Calculated properties

Within r2SCAN, Si (Fd-3m) (in tension along [111], other stresses relaxed) is found to have a length of the most stretched Si–Si bond at 0% tensile strain of 2.356 Å, a length of the most stretched Si–Si bond at 1% tensile strain of 2.370 Å, a length of the most stretched Si–Si bond at 2.5% tensile strain of 2.394 Å, a length of the most stretched Si–Si bond at 5% tensile strain of 2.437 Å, a length of the most stretched Si–Si bond at 7.5% tensile strain of 2.485 Å and a length of the most stretched Si–Si bond at 10% tensile strain of 2.539 Å.